DFT results

hexagonal BaNaAs [P6̄2m, #189] by r²SCAN+rVV10 -> V_zz(Na) -0.46 ×10²¹ V/m², asymmetry parameter of the electric field gradient at Na 0.32, absolute value of eQV_zz/h at the sodium nucleus 1.17 MHz, highest Na NQR frequency 0.594 MHz, V_zz(Ba) 11.0 ×10²¹ V/m², asymmetry parameter of the electric field gradient at Ba 0.05